CuSe2Cl [P2_1/c, no. 14], two-dimensional structure, 5 monolayers by r2SCAN+D3(BJ)-ATM => energy of cleavage 0.28 J/m²
tetragonal InAgS2, substitutional Na impurity at the In site, 1 in every 8 substituted by r²SCAN => a-axis length 5.834 angstrom, unit-cell parameter c 11.60 angstrom, mean distance between the dopant and its 4 nearest neighbours 2.662 angstrom, per-atom volume change ΔV/V_0 0.186 %
Cr2Y2CSi2 [C2/m, no. 12], substitutional Sb impurity at the Si site, 1 in every 8 substituted by BEEF-vdW => density of states N(E) averaged over approximately E_F ± 0.4 eV 0.580 states/eV per atom
IrPt2S6 [C2/m] by rVV10 => formation energy -0.42 eV atom⁻¹
Sc-Ir-Al compound Sc2IrAl [P4/mmm, no. 123] by GGA-PBEsol (remark: without LO-TO splitting) => ω_max(Γ) 291 cm⁻¹
Sr-Zn compound Sr3Zn11 [C2/m, no. 12], neutral interstitial O atom, 28 atoms per supercell by HSE => density of states N(E) averaged over approximately E_F ± 0.4 eV 0.293 states/eV per atom
tantalum chromium oxide Ta2Cr2O11 [R-3m, no. 166] by r2SCAN+D3(BJ) (remark: doubtful) => orientationally averaged effective hole mass (harmonic average) 2.172 m_e
Pd3IrGe2Si2 [Pm, no. 6] by r2SCAN-L => density of states N(E) averaged over approximately E_F ± 0.4 eV 0.264 states/eV per atom
Ir3Se2Te4 [C2/m, no. 12], (100) slab, film 9.7 angstroms in thickness by BLYP => density of states N(E) averaged over approximately E_F ± 0.2 eV 0.574 states/eV per atom
Sb8Te3 [C2/m, no. 12] by r2SCAN+rVV10 => theoretical band gap 0.00 eV
Li-Cd-Ti compound Li2Cd2Ti [P4/m, no. 83] by LDA => density of states N(E) averaged over approximately E_F ± 0.4 eV 0.796 states/eV per atom, spin polarization P close to the Fermi level 23.17 %, maximum spin magnetic moment on a single atom 1.141 μB
ZrS3 [P21/m], Co substituting for S (site 1 of 3), 1 in 24 by PET-OMat-S (machine-learned potential) (remark: doubtful: it includes the strain energy of another functional's geometry) => substitution energy 1.21 eV
theta-Al2O3 [C2/m, no. 12], (100) slab, film 22.9 angstroms in thickness by GGA-PBEsol => E_surf 0.76 J/m² [measured: Al2O3 (phase not stated): mean surface energy = 0.905 J/m² (face)]
Mn-Cu-Ga compound MnCuGa [P6_3/mmc, no. 194] by GGA-PBEsol => V/N 12.7 A^3/atom
Mg-Au-Zn compound MgAuZn2 [I4/mmm, no. 139], substitutional Al impurity at the Zn site, 1 in every 16 substituted by HSE => substitution energy 0.31 eV
titanium ruthenium silicide TiRuSi [Pnma, no. 62], substitutional As impurity at the Si site, 1 in every 8 substituted by mBEEF (remark: doubtful: it includes the strain energy of another functional's geometry) => substitution energy -0.04 eV
Zn3Cd3S2Te2Se2 [Pm, no. 6] by r²SCAN => average distance d_avg from Se to the 4 nearest atoms 2.587 angstrom, average distance d_avg from Te to the 4 nearest atoms 2.712 angstrom
calcium zirconium fluoride CaZrF6 [Cmme, no. 67], neutral Ca monovacancy, 32 atoms per supercell by r2SCAN50 (remark: doubtful) => theoretical largest gap near E_F 6.429 eV
KH8N3 [C2221], neutral K vacancy, 48-atom cell by r²SCAN => total spin magnetic moment of the cell 1 μB, maximum spin magnetic moment on a single atom 0.096 μB
magnesium cadmium telluride MgCd3Te4 [Pmm2, no. 25], substitutional Mn impurity at the Cd site (site 1 of 2), 1 in every 12 substituted by r²SCAN => substitution energy -0.06 eV
Ge5Si7 [Pmm2, no. 25] by r²SCAN => formation energy 0.01 eV atom⁻¹
LaNi6Ge4 [P-6m2], Zn substituting for Ge (9-fold site), 1 in 12 by HSE (remark: doubtful: it includes the strain energy of another functional's geometry) => substitution energy 0.94 eV
Y-Zr compound YZr11 [P6/mmm, no. 191], neutral Zr monovacancy (next to 2 Y and 10 Zr), 36 atoms per supercell by r²SCAN => density of states N(E) averaged over approximately E_F ± 0.4 eV 1.206 states/eV per atom
niobium tungsten molybdenum telluride NbW2MoTe8 [P3m1, no. 156], neutral Mo-on-W antisite (site 1 of 2), 36-atom supercell, elemental reference states by HSE (remark: doubtful: it includes the strain energy of another functional's geometry) => defect formation enthalpy ΔH_f -0.63 eV